WMoB2 in Amm2 by r2SCAN -> magnetic moment per atom 0.0 μB/atom
Cu<sub>3</sub>Ba<sub>2</sub>O<sub>5</sub> in P-62m, hexagonal by r2SCAN -> magnetic moment per atom 0.0 μB/atom
PdPb2 in I4/mcm by r²SCAN+rVV10 -> magnetic moment per atom 0.0 μB/atom
Al3CrO6 in R-3 by PBE -> shear modulus μ 133.1 GPa, modulus of elasticity 334 GPa